Calculated properties

[DFT-r2SCAN] orthorhombic AlScSi in Cmcm, orthorhombic: phonon-limited resistivity at 300 K along the best direction = 12.12 μΩ cm, ratio of the highest to the lowest resistivity by direction = 2.42, phonon-limited resistivity at 77 K by Ziman's formula in r2SCAN = 1.42 μΩ cm, rise of the phonon-limited resistivity with temperature at 300 K in r2SCAN = 0.40 % per K, Drude lifetime of the electrons at 300 K in r2SCAN = 16.9 fs, plasma energy in r2SCAN = 4.20 eV
[a relaxation time of 10 fs in r2SCAN with spin-orbit coupling] Li2CeP2 in P-3m1, temperature: 600, doping: 21: peak power factor with electrons at 600 K for 10 fs = 6.1 μW/(cm K²), peak power factor with holes at 600 K for 10 fs = 86.1 μW/(cm K²)
[DFT-r2SCAN] rhombohedral HO2Sm in R3m, rhombohedral: density = 5.48 g/cm³
[DFT-HSE06] tetragonal BaF6SrTl2 in P4mm, tetragonal: calculated least direct gap = 5.21 eV, density = 5.75 g/cm³, energy above competing phases = 9 meV/atom
[DFT-PBEsol] tetragonal AlAu2Ti2 in I4/mmm, tetragonal, wavelength: 300, thickness: 10: yellowness b* = 5, chroma C* = 5, share of sunlight that a flat surface absorbs = 36 %, transmittance of daylight through a film 10 nm thick = 16 %, width of the hyperbolic range of photon energy = 0.00 eV, contrast of the reflectance between polarisations at 300 nm = 7 points
[r2SCAN+rVV10] monoclinic Br3ClZn in P2_1/m, monoclinic: static dielectric constant = 8
[DFT-r2SCAN] trigonal sodium hexafluorohafnate in P-31m, trigonal: volume = 14 Å³ per atom
[r2SCAN+rVV10] LuMgSn in I4/mmm: volume = 24 Å³ per atom
[DFT-r2SCAN] cubic HNa3O in Pm-3m, cubic: calculated least direct gap = 3.06 eV
[DFT-r2SCAN] tetragonal strontium squarate in I4/mcm, tetragonal: volume = 12 Å³ per atom
[DFT-r2SCAN] SrN in C2/m: volume = 21 Å³ per atom
[DFT-HSE06] tetragonal zirconium germanate in I4_1/a, tetragonal: calculated band gap = 5.8 eV
[DFT-r2SCAN] tetragonal CeO6Th2 in I4/mmm, tetragonal: net magnetic moment = 0.0 μB per atom
[DFT-PBEsol] orthorhombic HHf3Nb3 in Pmm2, orthorhombic: logarithmic mean energy of the phonons that couple = 10.6 meV, London penetration depth without defects = 56 nm, coherence length without defects = 20 nm, spread of the superconducting gap over the Fermi surface = 35 %, product of λ and the phonons' mean square energy = 424 meV²
[r2SCAN with independent particles and HSE06's gap, at long wavelengths] monoclinic potassium azide in C2/m, monoclinic, gap: HSE06, wavelength: 589, thickness: 500: long-wave refractive index by independent particles = 1.72, long-wave birefringence by independent particles = 0.759 [experimental value: KN3 (I4/mcm): size of the birefringence = 0.14 (at 589 nm, approximate value)]
[rev-vdW-DF2] tetragonal thallium(I) oxide in P4_2/mnm, tetragonal: density = 7.05 g/cm³, energy above competing phases = 227 meV/atom [experimental value: Tl2O (R-3m): density = 10.45 g/cm³]